Simulation summary

Within PBEsol, Ni2PtI9 (P3) (remark: doubtful: the cell and its end members may not have kept one structure) is found to have a PtI3–NiI3 mixing energy (P321 endmembers as reference) of -11.02 meV atom⁻¹.